- WRh₂Al (P4/mmm, no. 123): r2SCAN volume per atom 13.9 A^3/atom
- TaRu₂ (P6₄22, no. 181): WC calculated bandgap 0.00 eV